Simulation summary

When CoHBO3 (space group Cc) is calculated with r2SCAN meta-GGA, the volume is 8.7 Å³/atom.